DFT results

crystal, space group, method, remark, result
Ti10PdPt, "C2/m, #12", PET-OMAD-S (machine-learned potential), -, volume 15.9 Å3/atom
Rh5CoAl6, "Cmmm, #65", DFT-r2SCAN, -, ρ 7.879 g/cm^3; avg. NN distance r_NN 2.535 angstrom; cell length a 4.179 angstrom; b lattice parameter 12.54 angstrom; lattice parameter c 5.912 angstrom; mean Co-site bond distance (CN = 14) 2.711 angstrom
SrCu4Ge3, "P4/mmm, #123", PBEsol+D3(BJ), doubtful: it includes the strain energy of another functional's geometry, formation energy from the elements -0.20 eV per atom
Hf4MoSe8Te2, "P3m1, #156", vdW-DF-cx, -, density of states within about 0.4 eV of the Fermi energy 0.366 states/eV per atom